{"compound": "cubic intermetallic Hg7Sn", "space_group": "Fm-3m, No. 225", "method": "DFT-LDA", "remark": "without LO-TO splitting", "ω_max(Γ) [cm^-1]": 105}
{"compound": "tetragonal barium gallium oxide Ba3Ga2O6", "space_group": "I4/mmm, No. 139", "method": "rSCAN", "theoretical lowest direct bandgap [eV]": 1.926}
{"compound": "trigonal Ga8TeSe7", "space_group": "P3m1, No. 156", "method": "PET-MAD-S 1.6+D3(BJ) (machine-learned potential)", "elastic tensor component C44 [GPa]": 8.91, "Poisson's ratio (Voigt–Reuss–Hill average)": 0.250}
{"compound": "cubic francium rubidium bismuth fluoride Fr2RbBiF6", "space_group": "Fm-3m, No. 225", "method": "N12", "electron band mass [m₀]": 1.12}